1. amorphous Ga-Zn oxide (Ga:Zn = 5:1), Ga atom (bonded to 5 O; to 4 O without the defect; 2.42 Å from the defect) at interstitial H (charge -1; as a hydroxyl; nearest metals Ga at 2.3 Å, Ga at 2.4 Å, Ga at 2.4 Å, Zn at 2.7 Å and Ga at 3.1 Å): HSE06 on r2SCAN geometries (remark: such values missed their lab check; a learned potential made the glass; metals trap two of the electrons; includes a lasting rearrangement of the glass) ⁷¹Ga C_Q -18.1 MHz